First-principles data

MgO (F-43m) / rigid-ion Morse (force field) / energy difference ΔE vs. the rock salt (B1) structure: 158.8 meV atom⁻¹
B2 AgCl / PET-OMAD-S+D3(BJ) (machine-learned potential) / energy difference ΔE vs. the rock salt (B1) structure: 92.56 meV atom⁻¹
orthorhombic GeS (Pnma) / rVV10 / energy difference ΔE vs. the rock salt (B1) structure: -46.19 meV atom⁻¹
B3 MgS / rVV10 (remark: doubtful: it includes the strain energy of another functional's geometry) / energy difference ΔE vs. the rock salt (B1) structure: 0.80 meV atom⁻¹